Simulation summary

BH2F adsorbed on the Mo (321) facet
functional: r2SCAN+rVV10//rev-vdW-DF2
remark: the same calculation in rev-vdW-DF2 missed its lab check on binding energies
adsorption Gibbs free energy ΔG_ads(T, p) at T = 200 °C and p = 10 Pa, harmonic approximation: -1.03 eV
adsorption Gibbs free energy ΔG_ads(T, p) at T = 300 °C and p = 10 Pa, harmonic approximation: -0.78 eV
adsorption Gibbs free energy ΔG_ads(T, p) at T = 400 °C and p = 10 Pa, harmonic approximation: -0.53 eV

Ru(cymene)(chd) adsorbed on Ru(10-11), chd: 1,3-cyclohexadiene, cymene: p-cymene
functional: r2SCAN+rVV10//rev-vdW-DF2
remark: the same calculation in rev-vdW-DF2 missed its lab check on binding energies
adsorption Gibbs free energy ΔG_ads(T, p) at T = 200 °C and p = 10 Pa, harmonic approximation: -1.13 eV
adsorption Gibbs free energy ΔG_ads(T, p) at T = 300 °C and p = 10 Pa, harmonic approximation: -0.83 eV
adsorption Gibbs free energy ΔG_ads(T, p) at T = 400 °C and p = 10 Pa, harmonic approximation: -0.53 eV

chd adsorbed on Si-terminated tetragonal MoSi2(112), chd: 1,3-cyclohexadiene
functional: rev-vdW-DF2
remark: this method missed its lab check on binding energies
adsorption Gibbs free energy ΔG_ads(T, p) at T = 200 °C and p = 10 Pa, harmonic approximation: -0.57 eV
adsorption Gibbs free energy ΔG_ads(T, p) at T = 300 °C and p = 10 Pa, harmonic approximation: -0.28 eV
adsorption Gibbs free energy ΔG_ads(T, p) at T = 400 °C and p = 10 Pa, harmonic approximation: 0.01 eV